First-principles data

Sc6SiGeC2 [Fm-3m] | TPSS | average DOS within approximately ±0.4 eV of the Fermi level 0.443 states/eV per atom | enthalpy of mixing ΔH_mix from the Pm-3m end members Sc3SiC and Sc3GeC 0.087 meV per atom
NbSi5C6 [P3m1] | vdW-DF3-opt1 | average DOS within approximately ±0.4 eV of the Fermi level 0.202 states/eV per atom
MoPt4 [I4/m] | DFT (LDA) | average DOS within approximately ±0.4 eV of the Fermi level 0.902 states/eV per atom
Y4RuCo [I422] | DFT-PBEsol | average DOS within approximately ±0.4 eV of the Fermi level 1.048 states/eV per atom
Au2Ag8InSb [C2/m] | HSE12 (remark: doubtful) | average DOS within approximately ±0.4 eV of the Fermi level 0.201 states/eV per atom
Sn7Ge3PbSi [P3m1], at 3 GPa | DFT (LDA) | average DOS within approximately ±0.4 eV of the Fermi level 0.065 states/eV per atom
Co4Ni [I4/m] | DFT-HSE06 (remark: doubtful: the cell isn't fully relaxed) | average DOS within approximately ±0.4 eV of the Fermi level 0.400 states/eV per atom | spin polarization ratio near the Fermi energy -48.59 % | maximum spin magnetic moment on a single atom 2.072 Bohr magnetons
orthorhombic PtGe | AM05 | average DOS within approximately ±0.4 eV of the Fermi level 0.279 states/eV per atom